Computed values

MgHfN₂ in Fdd2, no. 43 by HSE → unit-cell edge length a 6.808 Å, unit-cell parameter b 6.810 Å, unit-cell edge length c 9.625 Å, calculated density 6.872 g/cm³, mean NN distance 2.066 Å, mean Mg–neighbor distance (4 nearest neighbors) 2.124 Å
MgCo₄Ga₃ in R3̄m, no. 166 by r²SCAN → unit-cell edge length a 4.054 Å, unit-cell edge length c 19.86 Å
TiMn₂Al in P4/mmm, no. 123 by GGA-PBEsol → unit-cell edge length a 4.076 Å, unit-cell edge length c 3.060 Å
Hf₄AlC₂Sb in P6̄m2, no. 187 by r²SCAN → unit-cell edge length a 3.325 Å, unit-cell edge length c 14.08 Å
WV₂O₆ in P4₂/mnm, no. 136 by r²SCAN → unit-cell edge length a 4.621 Å, unit-cell edge length c 8.867 Å; vs measured: a = 4.629, c = 8.912 Å (trirutile, X-ray powder diffraction)
Ru₃Ir₂Co in P3̄m1, no. 164 by r²SCAN → unit-cell edge length a 2.676 Å, unit-cell edge length c 13.01 Å, calculated density 15.37 g/cm³, mean NN distance 2.632 Å, smallest interatomic separation 2.588 Å
hexagonal gadolinium indate, Ba(Gd) center (site 2 of 2), site fraction 1/6 by GGA-PBEsol → unit-cell edge length a 6.406 Å, unit-cell edge length c 12.35 Å, ⟨d_NN⟩ (dopant site, 7-fold coordination) 2.652 Å, volume change per atom 2.722 %
Ba₃InO in R3̄m, no. 166, Sn(In) center, site fraction 1/7 by r²SCAN → unit-cell edge length a 7.776 Å, unit-cell edge length c 9.530 Å, ⟨d_NN⟩ (dopant site, 12-fold coordination) 3.868 Å, volume change per atom -0.225 %
1T-titanium(IV) selenide, Ir(Ti) center, site fraction 1/9 by r2SCAN+rVV10 → unit-cell edge length a 3.514 Å, unit-cell edge length c 6.110 Å, ⟨d_NN⟩ (dopant site, 6-fold coordination) 2.531 Å, volume change per atom -1.176 %
La2ScZn3Ga4 in C222, Ag substituting for Zn (4-fold site), 1 in 9 by r²SCAN → unit-cell edge length a 6.123 Å, unit-cell parameter b 6.138 Å, unit-cell edge length c 11.06 Å, ⟨d_NN⟩ (dopant site, 4-fold coordination) 2.762 Å, volume change per atom 0.452 %
Ba₂CuO₃ in Immm, no. 71, N(O) center (next to 2 Cu), site fraction 1/15 by r²SCAN → unit-cell edge length a 3.786 Å, unit-cell parameter b 4.195 Å, unit-cell edge length c 12.98 Å, ⟨d_NN⟩ (dopant site, 2-fold coordination) 1.979 Å, volume change per atom 0.975 %
Al₃BN₂P₂ in P4̄m2, no. 115 by r²SCAN → unit-cell edge length a 3.322 Å, unit-cell edge length c 9.336 Å